Calculated properties

crystal; symmetry; case; functional; remark; result; experiment
rhombohedral In3Ga3PAs5; R3; neutral P-on-In antisite (site 2 of 3), 24 atoms/cell; RPBE; -; computed ε(lowest unoccupied) − ε(highest occupied) 0.000 eV; -
trigonal ScZr2CN2; P3m1; -; DFT (LDA); -; N(E) within ~0.4 eV of EF 0.201 states/eV per atom; -
hexagonal Mn3Sn; P63/mmc; -; optB86b-vdW; doubtful: it includes the strain energy of another functional's geometry; formation energy per atom 0.11 eV/atom; -
Na2ThF6; P-62m; (10-10) surface, 10.4 Å film; r²SCAN+D4; -; computed electronic band gap 7.24 eV; -
monoclinic Y2Sc2AlInN6; Cm; -; DFT-r2SCAN; -; computed electronic band gap 1.24 eV; -
triclinic TiSnGeSiO8; P1; -; DFT-PBEsol; -; "G_VRH 12.62 GPa; Hill-averaged Young's modulus 27.10 GPa; highest zone-center phonon frequency of the computed cell 1059 cm⁻¹; polycrystalline longitudinal sound velocity 3.065 km/s; transverse acoustic velocity vT in polycrystalline form 2.080 km/s; Debye temperature from elastic constants 254.2 K"; -
CsCl-type NiMn; -; (110) face, thickness t = 10.3 Å; rev-vdW-DF2; -; total magnetic moment per atom 2.17 μB per atom; -
monoclinic Mg2ZnSi3N6; Cm; (010) face, thickness t = 9.2 Å; PW91; -; ionization potential 4.83 eV; -
monoclinic Zn3SSeTe; Cm; (010) face, thickness t = 6.1 Å; HSE06@PBE; -; ionization potential 6.28 eV; -
BiInSb4Te9; Cm; sheet, 1 layer; PBEsol+D3(BJ); doubtful; ionization potential 4.88 eV; -
Ni5CuAl6; Cmmm; (010) surface, 6.1 Å film; SevenNet-l3i5 (machine-learned potential); -; specific surface energy 1.52 J m-2; -
orthorhombic HfNbC2; Pmmm; biaxial ε∥ = +0.8% in (100) ∥ {110}_cubic; DFT-PBE; -; N(E) within ~0.4 eV of EF 0.286 states/eV per atom; -
orthorhombic HInO2; Pmn21; neutral interstitial F atom, 32-atom cell, μi = μi(pure element); SevenNet-l3i5+D3(BJ) (machine-learned potential); -; defect formation energy 0.82 eV; -
LaYGa2O6; R32; -; PBE0@PBE; -; computed electronic band gap 5.82 eV; -
zinc-blende ZnO; -; (110) face, thickness t = 9.7 Å; HSE06@PBE; -; ionization potential 7.52 eV; ZnO (P63mc): ionisation energy = 7.4 eV
orthorhombic Sc2InY2N5; Immm; -; PET-MAD-S 1.6 (machine-learned potential); -; volume per atom 13.0 A^3/atom; -
Cu3BiSe2O8Cl; Pmmn; -; PBE+D3(BJ); -; maximum local spin moment 0.603 μB; -
tetragonal CrZrN2; P4/mmm; -; DFT-PBEsol; -; wavenumber of the lowest-lying optical phonon at the Brillouin zone centre (negative if imaginary) 158.7 cm⁻¹; -
trigonal WSiC2; P3m1; neutral Si-on-W antisite (site 2 of 3), 48 atoms/cell; r²SCAN+D3(BJ); -; N(E) within ~0.4 eV of EF 0.320 states/eV per atom; -
rhombohedral InBNP; R3m; S dopant on a P site, 25% S doping; DFT-PBE; -; "lattice constant a 3.396 angstrom; c lattice constant 17.26 angstrom; mean dopant–neighbour distance over the 3 closest atoms 2.176 angstrom; change in average atomic volume 1.845 %"; -
tetragonal ordered LiBr0.5Cl0.5; P4/mmm; -; DFT-PBEsol; doubtful; ε(0) 18.8; -
rhombohedral CuInSn2O6; R3; neutral vacancy on the Cu sublattice, 40-atom cell, μi = μi(pure element); MACE-MPA-0 (machine-learned potential); -; defect formation energy -0.36 eV; -
cadmium telluride; -; (110) face, thickness t = 7.0 Å; PBE0@PBE; -; E_vac − E_CBM 3.27 eV; CdTe (F-43m): electron affinity = 4.5 eV (300 K)
TaNbO5; P2/m; H substituting for O (site 6 of 6), 10% H; DFT-PBE; -; "lattice constant a 5.842 angstrom; cell parameter along the b axis 3.595 angstrom; c lattice constant 11.71 angstrom; mean dopant–neighbour distance over the 2 closest atoms 1.929 angstrom; change in average atomic volume -1.564 %"; -